Simulation summary

reaction Mo((CH3)3CN)2(N(CH3)2)2* → Mo((CH3)3CN)2(CH3NCH2)(N(CH3)2)* + H* on Mo(110) precovered with 24.0 B per nm², in-plane cell area 1.75 nm² / optB88-vdW//rev-vdW-DF2 (remark: this method puts whole depositions too far uphill; the search may have missed a lower arrangement of the layer) / reaction energy (each species adsorbed separately): -0.23 eV
elementary step CHCHCHCHCH* + O* → CHCHCHCHC* + OH* on Ru(10$\bar{1}$1) / r2SCAN+rVV10//rev-vdW-DF2 (remark: not checked against measurements) / reaction energy (each species adsorbed separately): -0.16 eV